DFT results

HfSnPtSe6 (R3), sheet, 1 layer
functional: optB88-vdW
electron affinity (EA): 4.97 eV